CaMoO$_4$(112)/Zr$_3$GeO$_8$(001), lattice match 2 was studied in r2SCAN+rVV10 with HSE06 band edges, where its valence offset (film less substrate) equals -0.335 eV and its conduction offset (film less substrate) equals -1.23 eV. zinc in copper was studied in r2SCAN, where its slope of the stacking-fault energy equals -2.18 mJ/m² per at.%, its stacking-fault energy of the pure metal equals 51.1 mJ/m² and its volume added per dissolved atom equals 1.91 Å³. Fm-3m CaTe(100) on R-3 Y6WO12(11-20) was studied in r2SCAN+rVV10, where its work of separation equals 0.948 J/m², its shortest distance across equals 2.24 Å and its interface dipole equals 2.11 eV. α-Zr$_5$Si$_4$ was studied in r2SCAN, where its density equals 5.67 g/cm³, its energy above competing phases equals 0 meV/atom, its cohesive energy equals 6.19 eV/atom and its states at Fermi level equals 0.52 per eV per atom. In the lab, it shows a density of 5.682 g/cm³ (X-ray). Within r2SCAN+rVV10, MoO$_3$(100) deposited on BiInO$_3$(110) is found to have a work of separation of 0.296 J/m², a shortest distance across of 2.73 Å and an interface dipole of 1.97 eV. Pt3Be on amorphous HfO2 was studied in r2SCAN (remark: a learned potential made the glass), where its work function of the parted electrode equals 4.91 eV and its unrelaxed work of separation equals 2.00 J/m². AlNiSc (Cmcm, orthorhombic) was studied in r2SCAN, where its volume equals 15.3 Å³ per atom. ScSb(100) deposited on NaBr(100) was studied in r2SCAN+rVV10, where its shortest distance across equals 3.02 Å and its interface dipole equals 1.55 eV. TiO$_2$(112) [I4$_1$/amd] deposited on Ga$_2$AsP(112) [zincblende (110)], lattice match 2 was studied in r2SCAN+rVV10, where its work of separation equals 0.303 J/m², its shortest distance across equals 1.69 Å and its interface dipole equals 0.0286 eV. ordered Hf$_{0.875}$Zr$_{0.125}$O$_2$(101) surface (I$\bar{4}$m2, tetragonal) was studied in r2SCAN, where its surface energy equals 1.36 J/m². Co$_2$Si(100) deposited on BeS(110) was studied in r2SCAN+rVV10 (remark: this method failed a lab check: work of separation), where its work of separation equals 1.58 J/m². Pt(110) deposited on SrNiF$_6$(11$\bar{2}$0) was studied in r2SCAN+rVV10 (remark: this method failed a lab check: work of separation), where its work of separation equals 1.29 J/m². orthorhombic CaSnO$_3$(001) deposited on rhombohedral BaTiO$_3$(11$\bar{2}$0) was studied in r2SCAN+rVV10, where its work of separation equals 2.78 J/m², its shortest distance across equals 2.04 Å and its interface dipole equals 0.434 eV. Within r2SCAN+rVV10 with HSE06 band edges, a TiSi$_2$(010) [Cmcm] contact on AlGaN$_2$(010) [wurtzite (10-10)] (remark: this method failed a lab check: a barrier's change between two metals on one substrate) is found to have an electron barrier of 1.30 eV and a hole barrier of 3.09 eV. GaAs/MgS0.8125Se0.1875 on GaAs(110) was studied in HSE06 with spin–orbit coupling (remark: this method failed a lab check: barrier for electrons), where its electron barrier from the first layer into the second equals 0.480 eV. Within r2SCAN+rVV10 with HSE06 band edges, a W$_2$C(101) contact on ScPtSb(110) (remark: this method failed a lab check: a barrier's change between two metals on one substrate) is found to have an electron barrier of 0.797 eV and a hole barrier of -0.0204 eV. NaCl(100)/ilmenite-type CaSnO$_3$(0001) was studied in r2SCAN+rVV10 with HSE06 band edges, where its valence offset (film less substrate) equals -0.422 eV and its conduction offset (film less substrate) equals 1.46 eV. Within r2SCAN+rVV10, LiTl(111) deposited on hexagonal Co(0001) is found to have a work of separation of 2.05 J/m², a shortest distance across of 2.51 Å and a contact potential of -1.90 eV. Within HSE06 with spin-orbit coupling where it matters, at 300 K, beta-tellurium trioxide is found to have a density-of-states mass of the electrons in HSE06 of 0.50 mₑ. HfFeSb (F-43m) was studied in r2SCAN, where its density equals 10.30 g/cm³, its energy above competing phases equals 82 meV/atom, its cohesive energy equals 4.86 eV/atom and its states at Fermi level equals 0.39 per eV per atom. Fm-3m YB12(110) on Fm-3m LiCl(100), fit 2 was studied in r2SCAN+rVV10 with HSE06 band edges (remark: this method failed a lab check: a barrier's change between two metals on one substrate), where its electron barrier equals 4.42 eV and its hole barrier equals 3.47 eV. Within r2SCAN+rVV10, the interface between Re(0001) and TaN(11$\bar{2}$0) (ε-TaN type) is found to have a work of separation of 3.13 J/m², a work of adhesion (at most twice the metal's surface energy) of 3.13 J/m², a contact angle of 91.4 degrees and a spacing of 1.92 Å. CsCuO(100)/HoN(100) was studied in r2SCAN+rVV10 with HSE06 band edges (remark: 4f levels left out), where its valence offset (film less substrate) equals -0.619 eV and its conduction offset (film less substrate) equals 0.739 eV. PtTe2 on Mo0.5W0.5Se2 was studied in r2SCAN+rVV10 with HSE06 band edges, where its electron barrier from the lower sheet into the upper equals -0.224 eV.